Q: What does r2SCAN give for trigonal F36KNa11Rh6 in P3 (remark: the magnetic order is undecided)?
A: The largest site-resolved magnetic moment is 0.58 Bohr magnetons, the net magnetization is 0.00 T and the E(lowest non-FM order) − E(FM) is -1 meV per magnetic atom.